- CuAg3Cl4 [P-43m]: DFT (PBEsol) energy of mixing from CuCl and AgCl in the F-43m structure 1.491 meV/atom
- CuAgCl2 [P-4m2]: HSE03 (remark: doubtful: it includes the strain energy of another functional's geometry) energy of mixing from CuCl and AgCl in the F-43m structure 7.968 meV/atom